We ran WC on the (001) face of barium indium antimonide BaInSb (space group Pnma) (9.9 Å thick) (remark: doubtful: it includes the strain energy of another functional's geometry) and found that its surface energy is 0.49 J/m2.
We ran r2SCAN+SOC on the (100) face of zirconium titanium arsenide ZrTiAs (space group I4/mmm) (7.5 Å thick) and found that its density of states within about 0.2 eV of the Fermi level is 0.976 states/eV per atom.
We ran r2SCAN on the neutral Au vacancy (V_Au) (next to 2 Au, 8 Pd and 2 Sc) in Sc-Pd-Au compound Sc2Pd5Au5 (space group C2/m) (36-atom simulation cell, with respect to the elemental phases) and found that its formation energy is 1.62 eV.
When the (11-20) face of Ba-Rh-Cu compound BaRhCu2 (space group R3m) (6.4 Å thick) is calculated with PBEsol, the work function is 3.25 eV.
When the (010) face of tin selenide Sn5Se6 (space group C2/m) (6.1 Å thick) is calculated with LDA (remark: doubtful), the work function is 4.72 eV.
When the vanadium tungsten germanide V6WGe (space group Pm-3) is calculated with HSE06, the density of states within about 0.4 eV of the Fermi level is 0.578 states/eV per atom.
When the (10-11) face of Ti-Ir compound TiIr3 (space group P63/mmc) (9.6 Å thick) is calculated with HISS, the work function is 4.60 eV.
We ran r2SCAN on Na substituting for Sr in CsSrCO3F (space group Amm2) (1 in 4) and found that its net spin moment of the cell is 0.999 μB and its largest spin moment on one atom is 0.104 μB.
When the lead tin selenide PbSnSe2 (space group R-3m) is calculated with PET-OMat-S (machine-learned potential), the formation energy is -0.50 eV/atom.
When the Y-Ir-Ag-In compound Y3Ir2AgIn3 (space group P-62m) is calculated with PET-OMat-S (machine-learned potential) (remark: without LO-TO splitting), the highest zone-center phonon frequency is 174 cm-1.
We ran PBEsol on a Br-on-Zn substitution (Br_Zn) (site 1 of 2) in β-ZnP2 (sublattice concentration 1/16) and found that its computed widest gap near the Fermi level is 0.763 eV and its computed gap between filled and empty levels is 0.000 eV. Measurements on undoped ZnP2 (black modification (type 2), P21/c) find a band gap of 1.6 eV (single crystal, 2 K, from D exciton series, E perpendicular to c).
We ran HSE06 on the (110) surface of Sc2NiIn2Sn4 (space group Cmmm) (12.4 Å film) and found that its computed band gap is 0.00 eV.
When N substituting for C (next to 3 Nb and 3 Zr) in ZrNb3Al2C2 (space group P3m1) (1 in 8) is calculated with r2SCAN+D3(BJ), the substitution energy is -1.43 eV.
When Ti5Co6Zn (space group Immm) is calculated with r2SCAN, the density of states within about 0.4 eV of the Fermi level is 0.424 states/eV per atom, the spin polarisation near the Fermi level is 71.01 %, the shear modulus (Hill average) is 94.21 GPa, the Young's modulus (Hill average) is 237.1 GPa, the largest spin moment on one atom is 1.232 μB and the Poisson's ratio (Hill average) is 0.258.
When the copper cobalt sulfide CuCoS2 (space group P21/m) is calculated with SevenNet-0 (machine-learned potential), the formation energy is -0.29 eV/atom.
When a Cd-on-Al substitution (Cd_Al) in V-phase Sc2AlSi2 (sublattice concentration 1/6) is calculated with LDA+SOC, the substitution energy is 0.38 eV.
We ran r2SCAN on Pb substituting for Sn in FeZnSnO4 (space group Imma) (1 in 4) and found that its lattice constant a is 6.011 Å, its lattice constant b is 6.429 Å, its lattice constant c is 8.668 Å, its mean distance from the doped site to its 6 nearest neighbours is 2.412 Å and its change in volume per atom is 1.822 %.
We ran HSE06 on CaRuP (space group P4/nmm) and found that its density of states within about 0.2 eV of the Fermi level is 0.545 states/eV per atom.
We ran r2SCAN on an In-on-Sn substitution (In_Sn) in sodium tin bromide Na2SnBr4 (space group Cmmm) (sublattice concentration 1/4) and found that its substitution energy is 0.16 eV.
We ran r2SCAN+rVV10 on the (10-11) face of V-Fe compound V6Fe7 (space group R-3m) (7.8 Å thick) (remark: doubtful) and found that its net magnetic moment is 1.18 μB/atom.
When Pb substituting for In (next to 5 In and 6 Pd) in PdIn (space group C2/m) (1 in 15) is calculated with GAM, the density of states within about 0.4 eV of the Fermi level is 0.376 states/eV per atom.
When a Zr-on-Ti substitution (Zr_Ti) in potassium titanium oxide K2TiO3 (space group Cmcm) (sublattice concentration 1/6) is calculated with HSE06, the lattice constant a is 10.16 Å, the lattice constant b is 6.986 Å, the lattice constant c is 5.523 Å, the mean distance from the doped site to its 5 nearest neighbours is 2.031 Å and the change in volume per atom is 2.302 %.
When the neutral La vacancy (V_La) (next to 1 La, 12 Rh and 3 Sr) in Sr-La-Rh compound SrLa3Rh8 (space group R3m) (periodic cell with 36 atoms) is calculated with r2SCAN+SOC, the density of states within about 0.4 eV of the Fermi level is 0.840 states/eV per atom.
We ran PBEsol+DMFT on a neutral Mn-on-Fe antisite (site 2 of 2) in MnFe3N4 (space group I-42m) (32-atom cell) and found that its largest lasting moment of a d shell in the paramagnet is 1.840 μB and its largest instantaneous moment of a d shell is 2.588 μB.